Simulation summary

Compound; Symmetry; System; Method; Result
Be2O(NO3)2; Pa-3; -; DFT-HSE06; net spin moment 0.00 μ_B/atom
MnCo2B2; Cmmm; -; DFT-r2SCAN; "density ρ 7.00 g/cm^3; E_hull (compound itself excluded from the hull) 157 meV per atom; E_coh 5.20 eV atom⁻¹; N(EF) 0.22 per eV per atom"
Cu3Ru3Ti4; P21/m; -; DFT-r2SCAN; ΔEf -0.53 eV atom⁻¹
MnCrAsF; P42/nmc; -; r2SCAN+rVV10; cell volume per atom 15.0 Å³/atom
MoRuIn2Se6; P-1; spin polarisation off; r2SCAN+rVV10; ΔEf -0.57 eV atom⁻¹
WTi3N6; R-3m; -; DFT-r2SCAN; cell volume per atom 12.7 Å³/atom
Zn3Sb2As4; P21/c; -; r2SCAN+rVV10; cell volume per atom 25.4 Å³/atom
Sn2InCuSiN4; P21/c; -; r2SCAN+rVV10; cell volume per atom 15.1 Å³/atom
SnCuOF7; P1; -; r2SCAN+rVV10; ΔEf -2.00 eV atom⁻¹
Al3HfSi; Pbcm; -; DFT-r2SCAN; net spin moment 0.00 μ_B/atom
Al3SiBC4; R3m; -; DFT-r2SCAN; "density ρ 2.80 g/cm^3; E_hull (compound itself excluded from the hull) 89 meV per atom; E_coh 5.94 eV atom⁻¹"
GaPtSbS6; P21/m; spin polarisation off; r2SCAN+rVV10; cell volume per atom 20.6 Å³/atom
FeNiFr2O4; R-3; -; r2SCAN+U; "density ρ 6.85 g/cm^3; E_hull (compound itself excluded from the hull) 41 meV per atom"
FeSi3; Pbam; -; DFT-r2SCAN; net spin moment 0.00 μ_B/atom
LaCu3Sb2; P21/m; -; r2SCAN+rVV10; net spin moment 0.00 μ_B/atom
Ir2CoS5; C2/c; -; HSE06+D3; calculated band gap Eg 0.75 eV